Calculated properties

## NdPdSn [P-62m]
r²SCAN results
B<sub>0</sub>: 95 GPa

## Rh<sub>2</sub>NiSi [Fm-3m]
r²SCAN results
ΔH<sub>f</sub>: -0.5 eV/atom

## Fr<sub>3</sub>KPo<sub>2</sub> [P-4m2]
r2SCAN shifted to the HSE06 gap + SOC results
RI (long-wavelength limit): 2.10
optical permittivity ε<sub>opt</sub>: 4.42
refractive index at a wavelength of 589 nm: 2.38
Δn(λ → ∞): 0.003
Δn(589 nm): 0.004
photon energy at which the direct absorption coefficient reaches 1 μm⁻¹: 1.69 eV

## Er<sub>3</sub>GaS<sub>6</sub> [Cmc2<sub>1</sub>]
r²SCAN results
B<sub>0</sub>: 73 GPa

## Zr3Ga5 [Cmcm]
r²SCAN results
bulk resistivity times mean free path along the axis where the product is largest: 26.0 ×10⁻¹⁶ Ω m²

## MnP<sub>4</sub> [Cc]
r²SCAN results
single-crystal elastic constant C11: 343 GPa
single-crystal elastic constant C12: 84.3 GPa
single-crystal elastic constant C13: 39.1 GPa
single-crystal elastic constant C22: 315 GPa
single-crystal elastic constant C23: 40.5 GPa
single-crystal elastic constant C33: 315 GPa

## Sc2Br2Cl [C2/m]
r2SCAN+rVV10 results
average Bader volume of Sc: 15.8 Å3
average Bader volume of Br: 36.9 Å3
average Bader volume of Cl: 27.9 Å3

## AuIn [Pnma]
r²SCAN results
average volume per atom: 21 Å^3/atom

## KCuF5 [Immm]
r²SCAN results
energy offset ΔE to the next same-spin valence band: 0.19 eV

## AgPtF<sub>5</sub> [C2/c]
r²SCAN results
ratio of bulk to shear moduli (K/G): 2.71
longitudinal sound velocity: 3.05 km/s
transverse sound velocity: 1.52 km/s
average sound velocity: 1.70 km/s
characteristic Debye temperature Θ: 202 K
κ<sub>min</sub>: 0.54 W/m-K

## Cu2MnAsO6 [P1]
r2SCAN+U results
average Bader volume of Cu: 9.0 Å3
average Bader volume of Mn: 8.3 Å3
average Bader volume of As: 6.0 Å3
average Bader volume of O: 11.1 Å3

## Ca6AgZn [I4/mmm]
r²SCAN results
shortest Ca–Ag distance: 3.19 Å
shortest Ca–Zn distance: 3.19 Å
smallest calcium–calcium separation d<sub>min</sub>: 3.55 Å

## HoTl<sub>3</sub> [Pm-3m]
r²SCAN results
volume-specific absorption cross-section σ<sub>abs</sub>/V of a small sphere in H₂O (400–700 nm): 16 μm²/μm³
volume-specific absorption cross-section σ<sub>abs</sub>/V of a small sphere in H₂O (700–1350 nm): 2.7 μm²/μm³

## Ba<sub>2</sub>CuCl<sub>6</sub> [P2<sub>1</sub>/c]
r2SCAN+U+rVV10 results
net spin moment: 0.1 μB/atom

## Y<sub>2</sub>Ir<sub>3</sub>AlSi<sub>4</sub> [P-4m2]
r²SCAN results
ε′(633 nm): -4.2
imaginary dielectric function ε<sub>2</sub>(633 nm): 15

## SrPt<sub>2</sub>InGe [P4/nmm]
r²SCAN results
imaginary part of the interband dielectric function at 3 eV: 7.4
imaginary part of the interband dielectric function at 5 eV: 5.7